First-principles data

crystal & symmetry & system & theory & remark & result & observed \\
\hline
ordered Ba0.75Sr0.25O & Cmmm & - & DFT-LDA & - & orientationally averaged effective hole mass (harmonic average) 0.892 m_e & - \\
LuHOSe & P21/m & - & r2SCAN meta-GGA & doubtful & orientationally averaged effective hole mass (harmonic average) 0.771 m_e & - \\
Al4Te4BrClI2 & P1 & - & rev-vdW-DF2 & - & orientationally averaged effective hole mass (harmonic average) 0.599 m_e; mixing energy relative to Al2Te2ClI and Al2Te2BrI in the Cm structure 0.379 meV per atom & - \\
Nb2Mo2O11 & R-3m & sheet, 1 layer & r2SCAN+D3(BJ) & doubtful & orientationally averaged effective hole mass (harmonic average) 1.543 m_e & - \\
AlZn2NO2 & Cmc21 & - & WC & - & orientationally averaged effective hole mass (harmonic average) 0.956 m_e & - \\
RbKNaSb & F-43m & - & TASK & - & orientationally averaged effective hole mass (harmonic average) 0.683 m_e & - \\
ordered Sn0.8Ge0.2S0.8Se1.2 & Cm & isolated sheet, 2 layers & rVV10 & - & orientationally averaged effective hole mass (harmonic average) 0.422 m_e & - \\
mercury(II) selenide & Pnma & - & r2SCAN+D3(BJ) & - & orientationally averaged effective hole mass (harmonic average) 0.174 m_e & HgSe (zinc blende, F-43m): hole mass 0.78 m_e (single value) \\
Ag2Cs3Cl3I2 & I4/mmm & - & mTASK & - & orientationally averaged effective hole mass (harmonic average) 0.644 m_e & - \\
GaAg2BO4 & I-4 & - & DFT (PBEsol) & doubtful & orientationally averaged effective hole mass (harmonic average) 2.935 m_e & - \\
ordered Mg4Ta1.5Nb0.5O9 & P3 & - & DFT (PBEsol) & doubtful & orientationally averaged effective hole mass (harmonic average) 2.989 m_e & - \\
HgZnS2 & Pmc21 & - & r2SCAN+D3(BJ)-ATM & - & orientationally averaged effective hole mass (harmonic average) 0.314 m_e & - \\
Al2Ga3N3As2 & C2 & - & MS-PBEl & - & orientationally averaged effective hole mass (harmonic average) 1.441 m_e; mixing energy relative to Ga5N3As2 and Al5N3As2 in the C2 structure 20.49 meV per atom & - \\
Ge2ZrF8 & C2/m & sheet, 2 layers & vdW-DF2 & - & orientationally averaged effective hole mass (harmonic average) 1.753 m_e & - \\
ordered Al0.625Ga0.375P0.5As0.5 & Cm & - & MS-B86bl & - & orientationally averaged effective hole mass (harmonic average) 0.317 m_e & - \\
NaLiMnI4 & I-4 & - & DFT (PBEsol) & - & orientationally averaged effective hole mass (harmonic average) 1.284 m_e; shear modulus (VRH average) 1.82 GPa; E_Hill 5.00 GPa; elastic stiffness constant C11 8.80 GPa; elastic stiffness constant C12 4.49 GPa; elastic stiffness constant C13 6.00 GPa & - \\
hexagonal SrNiO3 & P63/mmc & - & TM & - & orientationally averaged effective hole mass (harmonic average) 3.711 m_e & - \\
silicon(IV) selenide & P-4m2 & isolated sheet, 1 layer & LDA (VWN) & - & orientationally averaged effective hole mass (harmonic average) 0.506 m_e & - \\
Sn2NiFeNb2 & I-42d & - & DFT (PBEsol) & - & orientationally averaged effective hole mass (harmonic average) 2.444 m_e; shear modulus (VRH average) 80.05 GPa; E_Hill 207.1 GPa; elastic stiffness constant C11 301.9 GPa; elastic stiffness constant C12 98.69 GPa; elastic stiffness constant C13 98.96 GPa & - \\
CdSiSb2 & I-42d & - & TASK & - & orientationally averaged effective hole mass (harmonic average) 0.129 m_e & - \\
ordered AlTeBr0.5I0.5 & P1 & - & HSE06+D3 & - & orientationally averaged effective hole mass (harmonic average) 0.651 m_e & - \\
ordered Ba0.5Sr0.5AgSbSe3 & Pm & - & HSE06 hybrid DFT & - & orientationally averaged effective hole mass (harmonic average) 0.899 m_e; highest Γ-point phonon frequency of the simulation cell 184.8 1/cm; mixing energy relative to BaAgSbSe3 and SrAgSbSe3 in the P21/m structure 2.671 meV per atom & - \\
Ca2SCl2 & R-3m & - & rev-vdW-DF2 & doubtful & orientationally averaged effective hole mass (harmonic average) 0.967 m_e & - \\
SnPdScLi & F-43m & - & DFT (PBEsol) & - & orientationally averaged effective hole mass (harmonic average) 0.357 m_e; shear modulus (VRH average) 56.93 GPa; E_Hill 143.9 GPa; elastic stiffness constant C11 143.0 GPa; elastic stiffness constant C12 81.19 GPa & - \\
chalcopyrite zinc silicon diarsenide & I-42d & - & DFT (PBEsol) & - & orientationally averaged effective hole mass (harmonic average) 0.151 m_e & - \\
Cs4F3Br & Pmmm & - & r2SCAN meta-GGA & doubtful & orientationally averaged effective hole mass (harmonic average) 1.083 m_e & - \\
CdAg2SiSSe3 & Cm & - & r2SCAN meta-GGA & doubtful & orientationally averaged effective hole mass (harmonic average) 0.746 m_e & - \\
boron monoselenide & P-3m1 & isolated sheet, 2 layers & DFT-LDA & - & orientationally averaged effective hole mass (harmonic average) 4.789 m_e & - \\
Sn6B3O9BrCl2 & R3 & - & MGGAC & - & orientationally averaged effective hole mass (harmonic average) 1.003 m_e & - \\
Zn3BeTe3S & R3m & - & HSE06 hybrid DFT & - & orientationally averaged effective hole mass (harmonic average) 0.350 m_e; mixing energy relative to BeZn3Te4 and BeZn3S4 in the P-43m structure 49.39 meV per atom & - \\
Cs4H2FBr & Pmmm & - & r2SCAN meta-GGA & doubtful & orientationally averaged effective hole mass (harmonic average) 0.911 m_e & - \\
SnKFI2 & P21/m & isolated sheet, 1 layer & rVV10 & - & orientationally averaged effective hole mass (harmonic average) 0.672 m_e & - \\